DFT results

We ran MACE-MPA-0 (machine-learned potential) on orthorhombic SnSeO4 in Pnma, #62 and found that its formation enthalpy is -1.06 eV per atom.
When cubic GaRu3C in Pm-3m, #221 is calculated with optB86b-vdW, the VRH Poisson's ratio is 0.292, the longitudinal wave velocity of the polycrystalline aggregate is 6.592 km s⁻¹, the transverse wave speed cT in a polycrystalline solid is 3.572 km s⁻¹ and the Debye temperature from elastic constants is 506.7 K.